AlAs in F-43m, recoiling Al atom, bonded to 4 As, 144-atom cell at 0 K, kicked along [1 1 0.17], 28° from pointing at a bonded neighbour, on a line that passes 0.5 Å from the Al atom 4.0 Å ahead, one trajectory after a recoil of 17.2 eV
functional: r2SCAN molecular dynamics
PKA displacement at t = 404.48 fs: 4.54 angstrom

GaN in #186, primary N recoil, B4 (wurtzite) structure, knock-on atom with 4 bonds to Ga, 192-atom box at 0 K, impulse tilted about 3° from one bond and directed towards its other end, 3° from aiming at a first neighbour, at 71° to the c axis, Ga atom at forward distance 1.9 Å and lateral offset 0.1 Å, one simulation with 29.7 eV initial kinetic energy
functional: r2SCAN molecular dynamics
PKA displacement at t = 25.94 fs: 1.63 angstrom
PKA displacement at t = 39 fs: 2.57 angstrom
PKA displacement at t = 58.17 fs: 3.32 angstrom
PKA displacement at t = 88.88 fs: 4.27 angstrom
PKA displacement at t = 132.32 fs: 4.23 angstrom
PKA displacement at t = 195.67 fs: 4.48 angstrom

BN in F-43m, recoiling B atom, bonded to 4 N, 184-atom cell at 0 K, kicked along [1 1 0.17], 28° from pointing at a bonded neighbour, on a line that passes 0.3 Å from the B atom 2.5 Å ahead, one trajectory after a recoil of 51.4 eV
functional: r2SCAN molecular dynamics
PKA displacement at t = 2.23 fs: 0.66 angstrom
PKA displacement at t = 3 fs: 0.85 angstrom
PKA displacement at t = 4.7 fs: 1.22 angstrom
PKA displacement at t = 6.7 fs: 1.58 angstrom
PKA displacement at t = 10.33 fs: 2.00 angstrom
PKA displacement at t = 15.02 fs: 2.43 angstrom

Si<sub>2</sub>N<sub>2</sub>O, primary N recoil, single 15.7 eV recoil event, 200-atom sinoite supercell with a > b > c at 0 K, struck atom 3-fold coordinated by Si, momentum directed away from a bond partner and tilted approx. 3° from that bond, at 60° to the direction of a bonded atom and 14° to the c axis, initial line of flight passing 1.1 Å from the N atom 2.5 Å ahead
functional: r2SCAN molecular dynamics
PKA displacement at t = 2.29 fs: 0.33 angstrom
PKA displacement at t = 3.83 fs: 0.54 angstrom
PKA displacement at t = 5.42 fs: 0.74 angstrom
PKA displacement at t = 8.02 fs: 1.03 angstrom
PKA displacement at t = 12.06 fs: 1.40 angstrom
PKA displacement at t = 17.18 fs: 1.72 angstrom

InP in #216, primary P recoil, primary knock-on atom with 4 bonds to In, initial kinetic energy 15.7 eV, directed along [-0.08 -1 -0.75], 33° from head-on with a bonded neighbor, aimed 0.7 Å wide of the P atom 4.1 Å ahead, one 144-atom simulation at 0 K
functional: r2SCAN molecular dynamics
PKA displacement at t = 436.54 fs: 4.12 angstrom
PKA displacement at t = 650.5 fs: 4.01 angstrom
PKA displacement at t = 976.59 fs: 3.89 angstrom

SiC in P63mc, recoiling C atom, 4H polytype, on one of the polytype's inequivalent sites, bonded to 4 Si, 192-atom cell at 0 K, kicked about 3° off [000-1], 3° from pointing at a bonded neighbour, on a line that passes 0.1 Å from the Si atom 1.9 Å ahead, one trajectory after a recoil of 97.2 eV
functional: r2SCAN molecular dynamics
PKA displacement at t = 271.62 fs: 2.32 angstrom
PKA displacement at t = 404.99 fs: 2.17 angstrom